compound & case & theory & remark & result \\
\hline
methylated amorphous SiO2 (a model of SiOCH), with 2.8 Si-CH3 and 1.4 OH per nm² & reaction Co(CO)3(NO) → Co(CO)2(NO)* + CO, 1.45 nm² cell, gas at 10 Pa & transition-state theory on rev-vdW-DF2//r2SCAN+rVV10 & this method missed its lab check on sticking probabilities; one patch of a glass that a learned potential made; the slab may have a lower form & common logarithm of the net per-site reaction rate in s⁻¹ at 150 °C, competition from other reactions ignored -12.5; common logarithm of the net per-site reaction rate in s⁻¹ at 250 °C, competition from other reactions ignored -10.0; common logarithm of the net per-site reaction rate in s⁻¹ at 350 °C, competition from other reactions ignored -8.3; common logarithm of the net per-site reaction rate in s⁻¹ at 450 °C, competition from other reactions ignored -7.0 \\
amorphous Si$_{3}$N$_{4}$ with 4.3 NH$_{2}$ and 4.3 NH per 100 Å² of surface & reaction N-[C4H8O]* + Ru(EtCp)(dmpd) → N-Ru(EtCp)* + [C4H8O]dmpd* (Ru(EtCp)(dmpd) = (2,4-dimethylpentadienyl)(ethylcyclopentadienyl)ruthenium) at a full inhibitor layer of butanal (bound by butanal → C4H8O*; 0.9 per nm²), surface cell area 1.16 nm², p = 10 Pa & transition-state theory on r2SCAN+rVV10 & not checked against measurements; crowded by its periodic images; from a constrained structure, not a true saddle; its edge-sharing tetrahedra may be unusually reactive; one patch of a glass that a learned potential made; the final products' energy is unknown; the slab has a lower form; with estimated vibrations & common logarithm of the net per-site reaction rate in s⁻¹ at 150 °C, competition from other reactions ignored -66.7; common logarithm of the net per-site reaction rate in s⁻¹ at 250 °C, competition from other reactions ignored -54.1; common logarithm of the net per-site reaction rate in s⁻¹ at 350 °C, competition from other reactions ignored -45.5 \\
Cu$_{2}$O(100) model of the Cu native oxide, with 5.6 bridging OH sites per nm² & reaction RuCpEt(CO)2 → Ru(C5H5)(CO)2* + Et* (RuCpEt(CO)2 = dicarbonyl(cyclopentadienyl)(ethyl)ruthenium), surface cell area 1.43 nm², p = 10 Pa & transition-state theory on r2SCAN+rVV10 & this method missed its lab check on sticking probabilities; the path runs on past a lower product; the product can fall back, so it assumes a further step that takes 1 s; the saddle covers only part of the step; with estimated vibrations & common logarithm of the net per-site reaction rate in s⁻¹ at 150 °C, competition from other reactions ignored -17.7; common logarithm of the net per-site reaction rate in s⁻¹ at 250 °C, competition from other reactions ignored -17.2; common logarithm of the net per-site reaction rate in s⁻¹ at 350 °C, competition from other reactions ignored -16.8; common logarithm of the net per-site reaction rate in s⁻¹ at 450 °C, competition from other reactions ignored -16.5 \\
amorphous Al2O3 with 7.2 OH per nm² & reaction O-H* + Mo(MeCp)(CO)2(NO) → O-Mo(CO)2(NO)* + MeCpH (Mo(MeCp)(CO)2(NO) = dicarbonyl(methylcyclopentadienyl)(nitrosyl)molybdenum) at a full inhibitor layer of aniline (bound by aniline + OH* → C6H6N* + H2O; 4.5 per nm²), 1.11 nm² cell, gas at 10 Pa & transition-state theory on r2SCAN+rVV10 & not checked against measurements; from a constrained structure, not a true saddle; one patch of a glass that a learned potential made; the final products' energy is unknown; the slab has a lower form; with estimated vibrations & common logarithm of the net per-site reaction rate in s⁻¹ at 150 °C, competition from other reactions ignored -85.2; common logarithm of the net per-site reaction rate in s⁻¹ at 250 °C, competition from other reactions ignored -69.3; common logarithm of the net per-site reaction rate in s⁻¹ at 350 °C, competition from other reactions ignored -58.5 \\
pristine TiN(100) & reaction [C5H4N]* + MoO2Cl2 → Cl* + [C5H4N]MoO2Cl* at a full inhibitor layer of pyridine (bound by pyridine → C5H4N* + ½ H2; 4.5 per nm²), less one molecule per cell,, surface cell area 1.78 nm², p = 10 Pa & transition-state theory on rev-vdW-DF2//r2SCAN+rVV10 & not checked against measurements; from a constrained structure, not a true saddle; in the adsorbed product the ligand only bridges to the surface; the adsorbed precursor is ionized, so this holds only at about one per cell; the product can fall back, so it assumes a further step that takes 1 s; the top may be a constrained point on the way into the layer; with estimated vibrations & common logarithm of the net per-site reaction rate in s⁻¹ at 250 °C, competition from other reactions ignored -9.8; common logarithm of the net per-site reaction rate in s⁻¹ at 400 °C, competition from other reactions ignored -10.8; common logarithm of the net per-site reaction rate in s⁻¹ at 550 °C, competition from other reactions ignored -11.4 \\
bare W(110) & reaction Hf(NMe2)4 → C8H23HfN4* + H* (by C-H scission; Hf(NMe2)4 = tetrakis(dimethylamido)hafnium) at a full inhibitor layer of bis(dimethylamino)dimethylsilane (bound by SiMe2(NMe2)2 → SiC4H12N* + C2H6N*; 1.3 per nm²), less one molecule per cell,, 1.48 nm² cell, gas at 10 Pa & transition-state theory on r2SCAN+rVV10 & not checked against measurements; with estimated vibrations & common logarithm of the net per-site reaction rate in s⁻¹ at 150 °C, competition from other reactions ignored 4.1; common logarithm of the net per-site reaction rate in s⁻¹ at 250 °C, competition from other reactions ignored 4.1; common logarithm of the net per-site reaction rate in s⁻¹ at 350 °C, competition from other reactions ignored 4.0 \\
amorphous HfO$_{2}$ surface with an OH density of 6.7 nm⁻² & reaction C5H13O3Si* + H2O → C5H14O3Si + OH* at a full inhibitor layer of trimethoxy(propyl)silane (bound by Si(nPr)(OMe)3 + H* → SiC5H13O2* + CH4O; 2.5 per nm²), surface cell area 1.19 nm², p = 10 Pa & transition-state theory on optB88-vdW//r2SCAN+rVV10 & r2SCAN+rVV10 missed its lab check on layers' densities and losses; one patch of a glass that a learned potential made; the loss may only thin the layer & common logarithm of the net per-site reaction rate in s⁻¹ at 150 °C, competition from other reactions ignored -2.6; common logarithm of the net per-site reaction rate in s⁻¹ at 250 °C, competition from other reactions ignored -1.5; common logarithm of the net per-site reaction rate in s⁻¹ at 350 °C, competition from other reactions ignored -1.2; common logarithm of the net per-site reaction rate in s⁻¹ at 450 °C, competition from other reactions ignored -1.0 \\
bare Mo(110) & reaction HfCl4 → HfCl3* + Cl* at a full inhibitor layer of butanal (bound by butanal → C4H7O* + ½ H2; 5.9 per nm²), 1.54 nm² cell, gas at 10 Pa & transition-state theory on r2SCAN+rVV10 & not checked against measurements; a product has no bond to the surface, and might desorb; from a constrained structure, not a true saddle; includes a rearrangement of the surface; the product can fall back, so it assumes a further step that takes 1 s; the top may be a constrained point on the way into the layer; with estimated vibrations & common logarithm of the net per-site reaction rate in s⁻¹ at 150 °C, competition from other reactions ignored -4.3; common logarithm of the net per-site reaction rate in s⁻¹ at 250 °C, competition from other reactions ignored -5.8; common logarithm of the net per-site reaction rate in s⁻¹ at 350 °C, competition from other reactions ignored -7.0 \\
clean Ru(0001) & reaction Hf(NMe2)4 → Hf(NMe2)3* + NMe2* (Hf(NMe2)4 = tetrakis(dimethylamido)hafnium) at a full inhibitor layer of butanoic acid (bound by nPrCOOH → C4H7O2* + ½ H2; 6.3 per nm²), surface cell area 1.57 nm², p = 10 Pa & transition-state theory on rev-vdW-DF2//r2SCAN+rVV10 & not checked against measurements; a structure isn't fully relaxed; a surface atom is drawn up, over an unknown barrier; from a constrained structure, not a true saddle; the final products' energy is unknown; the inhibitors move aside, over an unknown barrier; with estimated vibrations & common logarithm of the net per-site reaction rate in s⁻¹ at 150 °C, competition from other reactions ignored -87.1; common logarithm of the net per-site reaction rate in s⁻¹ at 250 °C, competition from other reactions ignored -71.8; common logarithm of the net per-site reaction rate in s⁻¹ at 350 °C, competition from other reactions ignored -61.3 \\
clean Cu(111) & reaction HfCp(NMe2)3 → Hf(C5H5)(NMe2)2* + NMe2* (HfCp(NMe2)3 = (cyclopentadienyl)tris(dimethylamido)hafnium) at a full inhibitor layer of 1-octanethiol (bound by OctSH → C8H17S* + ½ H2; 6.1 per nm²), surface cell area 1.48 nm², p = 10 Pa & transition-state theory on r2SCAN+rVV10 & not checked against measurements; a surface atom is drawn up, over an unknown barrier; from a constrained structure, not a true saddle; its electronic state is in doubt; the final products' energy is unknown; with estimated vibrations & common logarithm of the net per-site reaction rate in s⁻¹ at 150 °C, competition from other reactions ignored -56.7; common logarithm of the net per-site reaction rate in s⁻¹ at 250 °C, competition from other reactions ignored -46.9; common logarithm of the net per-site reaction rate in s⁻¹ at 350 °C, competition from other reactions ignored -40.3 \\
amorphous MoO3 with 4.1 OH per nm² (a model of molybdenum's native oxide) & reaction MoCl5 → MoCl4* + Cl* at a full inhibitor layer of 3-hexyne (bound by hexyne + H* → C6H11*; 2.7 per nm²), less one molecule per cell,, 1.46 nm² cell, gas at 10 Pa & transition-state theory on optB88-vdW//r2SCAN+rVV10 & not checked against measurements; a product has no bond to the surface, and might desorb; one patch of a glass that a learned potential made; the product can fall back, so it assumes a further step that takes 1 s; the top may be a constrained point on the way into the layer; with estimated vibrations & common logarithm of the net per-site reaction rate in s⁻¹ at 250 °C, competition from other reactions ignored 1.8; common logarithm of the net per-site reaction rate in s⁻¹ at 400 °C, competition from other reactions ignored -1.9; common logarithm of the net per-site reaction rate in s⁻¹ at 550 °C, competition from other reactions ignored -4.3 \\